Computed values

Formula & Symmetry & Case & Theory & Remark & Result \\
\hline
PtCo$_{2}$Ti & #123 & (001) in-plane biaxial strain of -1.5% & DFT (PBEsol) & doubtful: the cell isn't fully relaxed & volume 12.2 Å³/atom \\
GaTi$_{2}$N & #160 & - & MACE-MPA-0 (machine-learned potential) & - & lowest optical phonon at the zone centre (negative if imaginary) 109.6 cm⁻¹ \\
monoclinic NaLiSrBr4 & Cm, #8 & at 4 GPa & WC & - & theoretical band gap 4.01 eV \\
Zr$_{2}$ScN$_{3}$ & #164 & - & PET-OMat-S (machine-learned potential) & - & formation energy -1.90 eV/atom \\
AlAuHf & #194 & - & r²SCAN+SOC & - & density of states within about 0.2 eV of the Fermi level 0.621 states/eV per atom \\
L12 Pd$_{3}$Pt & - & (001) plane strained biaxially by -3%, remaining dimensions unchanged & HSE06 hybrid DFT & - & theoretical band gap 0.00 eV \\
RhNi$_{5}$Sc$_{2}$B$_{4}$ & #65 & - & PET-OMat-S (machine-learned potential) & - & volume 10.9 Å³/atom \\
Ba2PdO4 & Cmmm & - & r²SCAN+D3(BJ) & - & electron effective mass 2.85 m_e \\